r2SCAN+rVV10 run on substrate-free ZrO₂ film with a thickness of 12 cation layers, cut parallel to the (100) plane of the polar Pca21 crystal, without surface passivation, polar axis along [001] (remark: not checked against measurements; the k-mesh can miss a band edge) finished: ionization energy averaged over both surfaces = 7.58 eV, EA (average of both surfaces) = 3.57 eV, calculated electronic band gap (counting any surface states) = 4.01 eV
LDA run on tetragonal (P42/nmc) phase of HfO₂ doped with La on 12.5% of cation sites, with 3.12% of the O sites vacant for charge compensation, εxx = εyy = +2% referred to the polar phase's (111) plane, this phase's own lowest-energy orientation, one SQS realization, Hf₂₈La₄O₆₂ (remark: the same calculation in r2SCAN+rVV10 missed its lab check; the tetragonal cell is distorted, and is tetragonal only on average) finished: εr^S (static, mean) = 26.0, static permittivity normal to the film at fixed strain, with its fourfold axis at about 55° to the film's normal = 24.8, minimum principal value of the static relative permittivity tensor at fixed strain = 24.5, middle principal static relative permittivity at fixed strain = 24.9, maximum principal value of the clamped static dielectric tensor (constant strain) = 28.5
PBEsol + defect scattering theory run on OsSi (osmium monosilicide) (Pm3̄m), Clᵢ defect (remark: not checked against measurements; may not be converged with the cell's size; spin-orbit coupling would change it) finished: dρ_0/dc (c → 0) = 17.4 μΩ cm per at.%
LAK on r2SCAN geometries run on amorphous In-Ga-Zn oxide (In:Ga:Zn = 3:2:1), O atom (bonded to 3 In and 1 Ga; 3.90 Å from the defect) at an O vacancy holding two H (charge +2; as one H on metal and a hydroxyl; the missing O was bonded to 2 In, 1 Ga and 1 Zn; nearest metals Ga at 1.9 Å, Zn at 2.4 Å, In at 2.7 Å, In at 3.0 Å and In at 3.7 Å) (remark: such values missed their lab check; a learned potential made the glass) finished: C_Q(¹⁷O) = 2.90 MHz
ωB97X-D3(BJ) run on gaseous OBr2⁺, doublet, cation of: oxygen dibromide finished: charge on the O atom from Hirshfeld population analysis (HPA) = 0.01 e, Hirshfeld charge on each Br atom = 0.49 e, spin population (Hirshfeld) of the oxygen atom = 0.40, per-atom Br Hirshfeld spin population = 0.30
r²SCAN run on AlIr (Pm3̄m), S diffusing interstitially, highest saddle point along the three-dimensional migration path, S adjacent to 4 Al and 2 Ir (remark: the real crystal is probably full of vacancies, unlike this ideal one) finished: Bader charge on S = -1.40 e, sulfur atomic volume V from Bader partitioning = 15.0 Å^3
PBE0-D3(BJ) run on gaseous Al(C2H5)2I finished: molecular dipole = 2.23 D, HOMO energy level = -7.20 eV, calculated energy gap between the HOMO and LUMO = 6.22 eV, zero-point vibration energy = 341.5 kJ mol⁻¹, standard absolute entropy, 298 K = 420 J/(mol K)
RPBE on rescaled r2SCAN geometries run on Ru (ruthenium metal) (P6₃/mmc), free-standing 0.68 nm thick (11-20) film, thickness of 5 atomic planes (remark: this method missed its lab check on elements' work functions) finished: Φ = 4.30 eV
r²SCAN run on scandium-doped ZrO₂ in the polar Pca2_1 phase, Sc on 6.25% of cation sites with compensating V_O on 1.56% of O sites, (111)-oriented film, ε = +3% (biaxial), one Zr₃₀Sc₂O₆₃ special quasirandom structure, monodomain, x1 along the long cell axis, x3 along P referenced to fluorite (remark: not checked against measurements; the polar phase is strongly distorted) finished: stiffness tensor element c44 = 58 GPa, stiffness tensor element c55 = -22 GPa, stiffness tensor element c66 = 46 GPa
PBEsol ΔSCF on r2SCAN+rVV10 geometries run on dried amorphous SiO2, with strained, exposed Si and 1.4 free OH per nm², surface O atom (bonded to O and Si; 0.7 Å below the adsorbate-free surface's top heavy atom; one of 2 alike) beside reacted F2 (split into 2 × F (on Si)), coverage 0.69 per nm² (remark: its lab check passed, but had no case like this; one small patch, and a learned potential made the glass; the surface is metastable, as it has a lower form; other products may be lower; less sure, as electrons probably drifted into a level that the hole pulls down) finished: binding energy Eb of the oxygen 1s level with respect to the vacuum level of the surface without adsorbates (calibrated to one measured line) = 539.40 eV, O 1s binding energy shift relative to the substrate peak = 1.23 eV
PBEsol on r2SCAN geometries run on ZrN (zirconium mononitride) (Fm3̄m), Si_N defect, chemical potentials bounded by the elemental phases or spontaneous vacancy formation, competing compounds not considered (remark: not checked against measurements) finished: E_sol(Si), Zr-rich, μ_Si = E_bulk(Si) = 2.38 eV, E_sol(Si), N-rich, μ_Si = E_bulk(Si) = 5.35 eV
LDA on r2SCAN+rVV10 geometries run on paired Y_Zr and V_O at the 180° DW on (100) in o-ZrO₂ (Pca2_1), with the tetragonal pattern reversed and the polar layers in register, charge +1, defect at (0, 0, 0) and (0.25, -0.25, -0.25) of the non-polar parent's cell, 3-fold O site, one defect per 51 Å² of wall, wall moving with oxygen crossing the cation plane (remark: not checked against measurements; the wall slides freely from some places; a well on the path isn't counted; uncorrected for its images' field, which can attract the wall) finished: highest overall energy barrier for domain-wall motion past the defect in the easier direction = 0.977 eV, Ea for domain-wall motion past the defect (overall, hard direction) = 1.124 eV
HSE run on zinc-blende Si₀.₅Ge₀.₅, Znᵢ defect, ordered alloy, lowest-energy configuration for each charge state (remark: not checked against measurements) finished: shift of the defect formation energy on -1.5% hydrostatic volume change, q = +2, Fermi level pinned at the valence band maximum = 112 meV, shift of the defect formation energy on +1.5% hydrostatic volume change, q = +2, Fermi level pinned at the valence band maximum = -107 meV, E_form(ε_biax = -2%) − E_form(ε_biax = 0), (001) plane, q = +2, EF = EV = 385 meV, ΔEf (q = +2, EF = E_VBM) at -1% strain under uniaxial stress along [110] = 187 meV, ΔEf (q = +2, EF = E_VBM) at +1% strain under uniaxial stress along [110] = 37 meV
r²SCAN run on am-InGaZnO₄, O atom (bonded to 1 In, 1 Ga and 2 Zn; 3.66 Å from the defect) at interstitial H (charge +1; as a hydroxyl; nearest metals Zn at 2.4 Å, Ga at 2.5 Å, In at 2.8 Å, In at 2.9 Å and Zn at 2.9 Å) (remark: such values missed their lab check; a learned potential made the glass; includes a lasting rearrangement of the glass) finished: C_Q(¹⁷O) = -1.85 MHz, asymmetry parameter of the nuclear quadrupole interaction = 0.71
r²SCAN run on B-Ta2O5 (C2/c), interstitial Au finished: Bader charge on Au for defect charge state q = +5 = 1.71 e, Bader charge on Au for defect charge state q = +3 = 1.21 e, Bader charge on Au for defect charge state q = +1 = 0.52 e
r2SCAN+rVV10 run on amorphous Y2O3, reaction Y-O + HF → Y-F + H-O of one molecule with one Y-O bond, at one 2.21 Å bond picked as typical, with the attacked Y bonded to 6 O, and the leaving O to 4 Y at angles of 94°, 106° and 132° to the bond, in the product (remark: a learned potential made the glass; other bonds change too; the molecule falls apart with no barrier; the attacked bond doesn't fully break) finished: Y(attacked)–O(leaving) distance = 2.37 angstrom, interatomic distance from the attacked Y center to the F of the reacting molecule = 2.46 angstrom, distance between the attacking molecule's fluorine and the transferring hydrogen = 3.55 angstrom, distance of the transferred hydrogen atom from the leaving oxygen atom = 0.98 angstrom